monoclinic C4H9PO4Te in Pc by rVV10 -> formation energy -0.46 eV per atom
trigonal Cd2Pb2SSe3 in P3m1 by DFT-HSE06 -> formation energy -0.54 eV per atom
tetragonal CdAgAsS4 in I-4 by DFT-r2SCAN -> formation energy -0.30 eV per atom
In5SiS4 in I4/m by rMS-RPBEl (remark: doubtful: it includes the strain energy of another functional's geometry) -> formation energy -0.20 eV per atom
UCuGa in P63/mmc by PBEsol+D3(BJ)-ATM -> formation energy -0.02 eV per atom
hexagonal Li5Si in P-62m by RPA@r2SCAN -> formation energy -0.16 eV per atom
CuAsSe4 in C2/c by DFT-PBEsol -> formation energy 0.07 eV per atom
Hf3Fe4Al in R-3m by vdW-DF2 -> formation energy -0.40 eV per atom
orthorhombic CrFBr2 in Immm by rev-vdW-DF2 -> formation energy -1.56 eV per atom
orthorhombic SnFeMn in Pnma by SevenNet-l3i5 (machine-learned potential) -> formation energy 0.08 eV per atom
IrNi in Pm-3m by DFT-HSE06 -> formation energy 0.21 eV per atom
tetragonal VLaS4 in I41/a by DFT-PBEsol -> formation energy -1.23 eV per atom
monoclinic PdPt2IrSi4 in Pm by PET-OMat-S (machine-learned potential) -> formation energy -0.67 eV per atom
TiNiCu2 in F-43m by SCAN (remark: doubtful: it includes the strain energy of another functional's geometry) -> formation energy -0.18 eV per atom
TaHf2S2Se4 in P3m1 by DFT-HSE06 (remark: doubtful: it includes the strain energy of another functional's geometry) -> formation energy -1.35 eV per atom
tetragonal ZnCu2GeTe4 in I-4 by DFT-PBEsol -> formation energy -0.14 eV per atom
rhombohedral Sn3Bi2Sb6 in R3m by DFT-r2SCAN -> formation energy 0.03 eV per atom
Rb2CaCl2I2 in I4/mmm by DFT-PBEsol -> formation energy -2.02 eV per atom
monoclinic Ga3Ni2Y2 in C2/m by PET-OMat-S (machine-learned potential) -> formation energy -0.60 eV per atom
orthorhombic Ga4InAlAu2La2 in Pmm2 by MACE-MPA-0 (machine-learned potential) -> formation energy -0.64 eV per atom
SnPtS4 in P2/m by RPA@r2SCAN -> formation energy -0.56 eV per atom
Bi2STeH2 in P-3m1 by DFT-r2SCAN -> formation energy 0.16 eV per atom
CoAg2PdIn2 in P3m1 by DFT-r2SCAN -> formation energy -0.09 eV per atom
orthorhombic CuCoLa2Si4 in Amm2 by DFT-r2SCAN -> formation energy -0.69 eV per atom